Cu [Fm-3m, no. 225], interstitial P atom, most stable site, P next to 6 Cu, host Cu displaced off the lattice sites by DFT (r2SCAN) -> lowest of the three local vibrational mode energies of P (host atoms fixed) 42 meV, P LVM energy (middle of 3 modes, fixed host) 42 meV, ħω_max of the three P modes (fixed host) 50 meV
Rh [Fm-3m, no. 225], interstitial P atom, most stable site, P next to 6 Rh by DFT (r2SCAN) -> lowest of the three local vibrational mode energies of P (host atoms fixed) 58 meV, P LVM energy (middle of 3 modes, fixed host) 58 meV, ħω_max of the three P modes (fixed host) 58 meV
Mo [Im-3m, no. 229], interstitial P diffusion, at the highest saddle for diffusion in three dimensions, P next to 6 Mo by DFT (r2SCAN) -> ħω of P (softer of two modes perpendicular to the path, fixed host) 57 meV, energy ħω of the higher of the two P modes transverse to the diffusion path (frozen lattice) 66 meV